Calculated properties

Formula  Space group  System  Method  Remark  Result
tetragonal BaAu2F12  #115  -  SG4  doubtful  hole mass (harmonic mean over directions) 4.032 m_e
rhombohedral SrCaS2O8  #148  -1.6% uniaxial strain along [0001]  PBEsol  -  hole mass (harmonic mean over directions) 2.918 m_e; energy relative to the unstrained cell 0.641 meV/atom; uniaxial stress, positive in tension -0.744 GPa